Calculated properties

With PBEsol, we obtain for Ni12Ti (I4/mmm, #139) a lattice parameter a of 7.945 Å and a c-axis lattice parameter of 4.565 Å. With r²SCAN, we obtain for SnPd4Sr2Ge3 (P-4m2, #115) a calculated energy gap of 0.0 eV. With PBEsol+D3, we obtain for trigonal BiF3(0001) (film thickness 3.6 Å) a VBM depth below vacuum of 8.1 eV. With optB88-vdW, we obtain for Pd7NiB4 (Cm, #8) a D(E) averaged from about 0.4 eV below to about 0.4 eV above EF of 0.288 states/eV per atom. Calculations on SnSi2N4 (P2_1/m, #11) with GFN1-xTB (tight binding) (remark: doubtful: it relaxed to a cell whose proportions differ from the given one's by over 8%) yield an effective mass of electrons of 0.64 m₀. With r²SCAN, we obtain for ZnCoHf4 (P4/mmm, #123) a transverse elastic wave velocity in the polycrystal of 2.304 km s⁻¹ and a Debye temperature (elastic) of 287.9 K. With r²SCAN+SOC, we obtain for a Bi(Te) center (4-fold site) in Sn3MoS4Te4 (Cm, #8) (1 out of 8) (remark: doubtful: it includes the strain energy of another functional's geometry) a substitution energy E_sub of 0.4 eV. With PET-OMAD-S (machine-learned potential), we obtain for Ru2OsP12 (P1) a V/N of 15 Å³/atom. With r²SCAN, we obtain for a v(Ca)× center in Ni3PdCa2As4 (P-4m2, #115) (30-atom supercell, elemental reference states) a defect formation energy of 3.7 eV. Calculations on a Ti(In) center in Al2InBN4 (P-42m, #111) (1 out of 8) with LDA (remark: doubtful: the moment doesn't fit the electron count, so bands are partly filled on this k-mesh) yield a total spin moment ms of the cell of 0.703 Bohr magnetons and a largest local magnetic moment (spin contribution) of 0.135 Bohr magnetons. With r²SCAN, we obtain for Sr2Cu (C2/m) a lattice parameter a of 15.79 Å, a lattice parameter b of 4.349 Å and a c-axis lattice parameter of 6.888 Å. Calculations on Y3Ca2S6 (C2/m, #12) with OFR2 (remark: doubtful) yield a D(E) averaged from about 0.4 eV below to about 0.4 eV above EF of 0.250 states/eV per atom. Calculations on a (0001)-oriented film of Zn3Au3Ca (ca. 10 Å thick, in the ordered crystal's own setting, outermost Ca sites occupied by Sr) with HSE03 yield a calculated energy gap of 0.0 eV. Calculations on a Gd(Th) center in ThCaRb2Se4 (P2/m, #10) (1 out of 4) with PBEsol yield a substitution energy E_sub of 1.3 eV. With HISS, we obtain for the (100) surface of Au5Ag2 (C2/c) (12.8 Å film) a D(E) averaged from about 0.2 eV below to about 0.2 eV above EF of 0.210 states/eV per atom. With r²SCAN+D3(BJ)-ATM, we obtain for Sn4HfS9Se (Cm, #8) a calculated energy gap of 0.9 eV.